{"formula": "zirconium oxide (Zr3O)", "sg": "P6_322", "xc": "DFT (r2SCAN)", "F_vib(50 K) [meV atom⁻¹]": 42, "F_vib(100 K) [meV atom⁻¹]": 39, "F_vib(200 K) [meV atom⁻¹]": 25, "F_vib(298 K) [meV atom⁻¹]": 1, "F_vib(600 K) [meV atom⁻¹]": -114, "F_vib(1000 K) [meV atom⁻¹]": -325}
{"formula": "barium manganese aluminum fluoride (BaMnAlF7)", "sg": "C2/c", "xc": "r2SCAN+U", "F_vib(50 K) [meV atom⁻¹]": 53, "F_vib(100 K) [meV atom⁻¹]": 50, "F_vib(200 K) [meV atom⁻¹]": 38, "F_vib(298 K) [meV atom⁻¹]": 17, "F_vib(600 K) [meV atom⁻¹]": -87, "F_vib(1000 K) [meV atom⁻¹]": -281}
{"formula": "cesium lithium iodide (Cs2Li3I5)", "sg": "C2/m", "xc": "r2SCAN+rVV10", "F_vib(50 K) [meV atom⁻¹]": 18, "F_vib(100 K) [meV atom⁻¹]": 8, "F_vib(200 K) [meV atom⁻¹]": -27, "F_vib(298 K) [meV atom⁻¹]": -73, "F_vib(600 K) [meV atom⁻¹]": -257, "F_vib(1000 K) [meV atom⁻¹]": -562}
{"formula": "Mg6GeO8", "sg": "Fm-3m", "xc": "DFT (r2SCAN)", "F_vib(50 K) [meV atom⁻¹]": 76, "F_vib(100 K) [meV atom⁻¹]": 76, "F_vib(200 K) [meV atom⁻¹]": 71, "F_vib(298 K) [meV atom⁻¹]": 60, "F_vib(600 K) [meV atom⁻¹]": -7, "F_vib(1000 K) [meV atom⁻¹]": -151}
{"formula": "SrTcO3", "sg": "Pnma", "xc": "DFT (r2SCAN)", "F_vib(50 K) [meV atom⁻¹]": 60, "F_vib(100 K) [meV atom⁻¹]": 58, "F_vib(200 K) [meV atom⁻¹]": 48, "F_vib(298 K) [meV atom⁻¹]": 29, "F_vib(600 K) [meV atom⁻¹]": -65, "F_vib(1000 K) [meV atom⁻¹]": -245}
{"formula": "Na3Y3(BO3)4", "sg": "P6_3mc", "xc": "DFT (r2SCAN)", "F_vib(50 K) [meV atom⁻¹]": 88, "F_vib(100 K) [meV atom⁻¹]": 86, "F_vib(200 K) [meV atom⁻¹]": 77, "F_vib(298 K) [meV atom⁻¹]": 61, "F_vib(600 K) [meV atom⁻¹]": -19, "F_vib(1000 K) [meV atom⁻¹]": -178}
{"formula": "MgGa2Se2S2", "sg": "R-3m", "xc": "r2SCAN+rVV10", "F_vib(50 K) [meV atom⁻¹]": 37, "F_vib(100 K) [meV atom⁻¹]": 34, "F_vib(200 K) [meV atom⁻¹]": 17, "F_vib(298 K) [meV atom⁻¹]": -9, "F_vib(600 K) [meV atom⁻¹]": -133, "F_vib(1000 K) [meV atom⁻¹]": -356}
{"formula": "Ni2ZrSnO6", "sg": "R3", "xc": "r2SCAN+U", "F_vib(50 K) [meV atom⁻¹]": 66, "F_vib(100 K) [meV atom⁻¹]": 65, "F_vib(200 K) [meV atom⁻¹]": 57, "F_vib(298 K) [meV atom⁻¹]": 42, "F_vib(600 K) [meV atom⁻¹]": -41, "F_vib(1000 K) [meV atom⁻¹]": -206}
{"formula": "barium copper oxide (BaCu2O2)", "sg": "I4_1/amd", "xc": "DFT (r2SCAN)", "F_vib(50 K) [meV atom⁻¹]": 44, "F_vib(100 K) [meV atom⁻¹]": 40, "F_vib(200 K) [meV atom⁻¹]": 20, "F_vib(298 K) [meV atom⁻¹]": -8, "F_vib(600 K) [meV atom⁻¹]": -136, "F_vib(1000 K) [meV atom⁻¹]": -362}
{"formula": "intermetallic ScAu4", "sg": "I4/m", "xc": "DFT (r2SCAN)", "F_vib(50 K) [meV atom⁻¹]": 19, "F_vib(100 K) [meV atom⁻¹]": 12, "F_vib(200 K) [meV atom⁻¹]": -16, "F_vib(298 K) [meV atom⁻¹]": -56, "F_vib(600 K) [meV atom⁻¹]": -224, "F_vib(1000 K) [meV atom⁻¹]": -505}
{"formula": "magnesium zinc manganese oxide (MgZnMnO4)", "sg": "Imma", "xc": "r2SCAN+U", "F_vib(50 K) [meV atom⁻¹]": 75, "F_vib(100 K) [meV atom⁻¹]": 74, "F_vib(200 K) [meV atom⁻¹]": 68, "F_vib(298 K) [meV atom⁻¹]": 56, "F_vib(600 K) [meV atom⁻¹]": -16, "F_vib(1000 K) [meV atom⁻¹]": -166}
{"formula": "Ba2HOAt", "sg": "C2/m", "xc": "r2SCAN+rVV10", "F_vib(50 K) [meV atom⁻¹]": 48, "F_vib(100 K) [meV atom⁻¹]": 41, "F_vib(200 K) [meV atom⁻¹]": 17, "F_vib(298 K) [meV atom⁻¹]": -16, "F_vib(600 K) [meV atom⁻¹]": -156, "F_vib(1000 K) [meV atom⁻¹]": -398}
{"formula": "MgTe (magnesium telluride)", "sg": "Pmmn", "xc": "r2SCAN+rVV10", "F_vib(50 K) [meV atom⁻¹]": 27, "F_vib(100 K) [meV atom⁻¹]": 21, "F_vib(200 K) [meV atom⁻¹]": -4, "F_vib(298 K) [meV atom⁻¹]": -40, "F_vib(600 K) [meV atom⁻¹]": -193, "F_vib(1000 K) [meV atom⁻¹]": -455}
{"formula": "TbSF", "sg": "P4/nmm", "xc": "DFT (r2SCAN)", "F_vib(50 K) [meV atom⁻¹]": 41, "F_vib(100 K) [meV atom⁻¹]": 38, "F_vib(200 K) [meV atom⁻¹]": 24, "F_vib(298 K) [meV atom⁻¹]": 1, "F_vib(600 K) [meV atom⁻¹]": -114, "F_vib(1000 K) [meV atom⁻¹]": -324}
{"formula": "Ca(OH)Cl (calcium hydroxychloride)", "sg": "P6_3mc", "xc": "DFT (r2SCAN)", "F_vib(50 K) [meV atom⁻¹]": 109, "F_vib(100 K) [meV atom⁻¹]": 107, "F_vib(200 K) [meV atom⁻¹]": 96, "F_vib(298 K) [meV atom⁻¹]": 76, "F_vib(600 K) [meV atom⁻¹]": -17, "F_vib(1000 K) [meV atom⁻¹]": -193}
{"formula": "Li3Sr2C6O6N6F", "sg": "P6_3/m", "xc": "DFT (r2SCAN)", "F_vib(50 K) [meV atom⁻¹]": 115, "F_vib(100 K) [meV atom⁻¹]": 114, "F_vib(200 K) [meV atom⁻¹]": 107, "F_vib(298 K) [meV atom⁻¹]": 95, "F_vib(600 K) [meV atom⁻¹]": 29, "F_vib(1000 K) [meV atom⁻¹]": -105}
{"formula": "MnAs2O4", "sg": "P4_2/mbc", "xc": "r2SCAN+U", "F_vib(50 K) [meV atom⁻¹]": 60, "F_vib(100 K) [meV atom⁻¹]": 58, "F_vib(200 K) [meV atom⁻¹]": 46, "F_vib(298 K) [meV atom⁻¹]": 26, "F_vib(600 K) [meV atom⁻¹]": -71, "F_vib(1000 K) [meV atom⁻¹]": -256}
{"formula": "rock-salt potassium bromide", "xc": "r2SCAN+rVV10", "F_vib(50 K) [meV atom⁻¹]": 16, "F_vib(100 K) [meV atom⁻¹]": 8, "F_vib(200 K) [meV atom⁻¹]": -22, "F_vib(298 K) [meV atom⁻¹]": -65, "F_vib(600 K) [meV atom⁻¹]": -240, "F_vib(1000 K) [meV atom⁻¹]": -533}
{"formula": "Na5Ho4Si4O16F", "sg": "I-4", "xc": "DFT (r2SCAN)", "F_vib(50 K) [meV atom⁻¹]": 72, "F_vib(100 K) [meV atom⁻¹]": 71, "F_vib(200 K) [meV atom⁻¹]": 61, "F_vib(298 K) [meV atom⁻¹]": 44, "F_vib(600 K) [meV atom⁻¹]": -43, "F_vib(1000 K) [meV atom⁻¹]": -213}
{"formula": "CsY(SeO3)2", "sg": "Pa-3", "xc": "DFT (r2SCAN)", "F_vib(50 K) [meV atom⁻¹]": 58, "F_vib(100 K) [meV atom⁻¹]": 54, "F_vib(200 K) [meV atom⁻¹]": 39, "F_vib(298 K) [meV atom⁻¹]": 15, "F_vib(600 K) [meV atom⁻¹]": -96, "F_vib(1000 K) [meV atom⁻¹]": -298}
{"formula": "zuktamrurite (iron diphosphide)", "xc": "DFT (r2SCAN)", "F_vib(50 K) [meV atom⁻¹]": 63, "F_vib(100 K) [meV atom⁻¹]": 62, "F_vib(200 K) [meV atom⁻¹]": 57, "F_vib(298 K) [meV atom⁻¹]": 43, "F_vib(600 K) [meV atom⁻¹]": -35, "F_vib(1000 K) [meV atom⁻¹]": -196}
{"formula": "GeSb4Te6S", "sg": "P-3m1", "xc": "r2SCAN+rVV10", "F_vib(50 K) [meV atom⁻¹]": 17, "F_vib(100 K) [meV atom⁻¹]": 9, "F_vib(200 K) [meV atom⁻¹]": -22, "F_vib(298 K) [meV atom⁻¹]": -65, "F_vib(600 K) [meV atom⁻¹]": -240, "F_vib(1000 K) [meV atom⁻¹]": -532}
{"formula": "gold niobium telluride (Au3NbTe4)", "sg": "P-43m", "xc": "r2SCAN+rVV10", "F_vib(50 K) [meV atom⁻¹]": 19, "F_vib(100 K) [meV atom⁻¹]": 11, "F_vib(200 K) [meV atom⁻¹]": -19, "F_vib(298 K) [meV atom⁻¹]": -61, "F_vib(600 K) [meV atom⁻¹]": -233, "F_vib(1000 K) [meV atom⁻¹]": -521}
{"formula": "Ba2Si3O8 (dibarium trisilicate)", "sg": "P2_1", "xc": "DFT (r2SCAN)", "F_vib(50 K) [meV atom⁻¹]": 84, "F_vib(100 K) [meV atom⁻¹]": 82, "F_vib(200 K) [meV atom⁻¹]": 71, "F_vib(298 K) [meV atom⁻¹]": 54, "F_vib(600 K) [meV atom⁻¹]": -31, "F_vib(1000 K) [meV atom⁻¹]": -195}
{"formula": "intermetallic Sc3Ir4Sn", "sg": "R-3m", "xc": "DFT (r2SCAN)", "F_vib(50 K) [meV atom⁻¹]": 30, "F_vib(100 K) [meV atom⁻¹]": 26, "F_vib(200 K) [meV atom⁻¹]": 6, "F_vib(298 K) [meV atom⁻¹]": -24, "F_vib(600 K) [meV atom⁻¹]": -161, "F_vib(1000 K) [meV atom⁻¹]": -402}
{"formula": "lanthanum iron nitride (LaFeN2)", "sg": "P3_121", "xc": "DFT (r2SCAN)", "F_vib(50 K) [meV atom⁻¹]": 58, "F_vib(100 K) [meV atom⁻¹]": 56, "F_vib(200 K) [meV atom⁻¹]": 45, "F_vib(298 K) [meV atom⁻¹]": 26, "F_vib(600 K) [meV atom⁻¹]": -71, "F_vib(1000 K) [meV atom⁻¹]": -255}
{"formula": "Ruddlesden-Popper Sr3Fe2O7", "xc": "r2SCAN+U", "F_vib(50 K) [meV atom⁻¹]": 53, "F_vib(100 K) [meV atom⁻¹]": 51, "F_vib(200 K) [meV atom⁻¹]": 41, "F_vib(298 K) [meV atom⁻¹]": 22, "F_vib(600 K) [meV atom⁻¹]": -75, "F_vib(1000 K) [meV atom⁻¹]": -261}
{"formula": "copper chromium sulfide (Cu2CrS4)", "sg": "P-42m", "xc": "r2SCAN+rVV10", "F_vib(50 K) [meV atom⁻¹]": 46, "F_vib(100 K) [meV atom⁻¹]": 43, "F_vib(200 K) [meV atom⁻¹]": 28, "F_vib(298 K) [meV atom⁻¹]": 5, "F_vib(600 K) [meV atom⁻¹]": -108, "F_vib(1000 K) [meV atom⁻¹]": -315}
{"formula": "AgAuCl4 (silver tetrachloroaurate)", "sg": "C2/c", "xc": "r2SCAN+rVV10", "F_vib(50 K) [meV atom⁻¹]": 27, "F_vib(100 K) [meV atom⁻¹]": 20, "F_vib(200 K) [meV atom⁻¹]": -7, "F_vib(298 K) [meV atom⁻¹]": -44, "F_vib(600 K) [meV atom⁻¹]": -200, "F_vib(1000 K) [meV atom⁻¹]": -467}
{"formula": "Mg6SnO8", "sg": "Fm-3m", "xc": "DFT (r2SCAN)", "F_vib(50 K) [meV atom⁻¹]": 71, "F_vib(100 K) [meV atom⁻¹]": 70, "F_vib(200 K) [meV atom⁻¹]": 65, "F_vib(298 K) [meV atom⁻¹]": 53, "F_vib(600 K) [meV atom⁻¹]": -20, "F_vib(1000 K) [meV atom⁻¹]": -173}
{"formula": "intermetallic Er2Mg2Ru", "sg": "I4/mmm", "xc": "DFT (r2SCAN)", "F_vib(50 K) [meV atom⁻¹]": 25, "F_vib(100 K) [meV atom⁻¹]": 21, "F_vib(200 K) [meV atom⁻¹]": -2, "F_vib(298 K) [meV atom⁻¹]": -35, "F_vib(600 K) [meV atom⁻¹]": -182, "F_vib(1000 K) [meV atom⁻¹]": -436}
{"formula": "intermetallic Nb3Bi", "sg": "Pm-3n", "xc": "DFT (r2SCAN)", "F_vib(50 K) [meV atom⁻¹]": 29, "F_vib(100 K) [meV atom⁻¹]": 25, "F_vib(200 K) [meV atom⁻¹]": 6, "F_vib(298 K) [meV atom⁻¹]": -24, "F_vib(600 K) [meV atom⁻¹]": -160, "F_vib(1000 K) [meV atom⁻¹]": -400}